Crystal, Space group, Case, Theory, Volume per atom [A^3/atom]
K2NaV3F12, R-3m, -, PBE+U, 16.5
Ti2CSe2, I4/mmm, at 6 GPa, PBE+D3(BJ), 16.4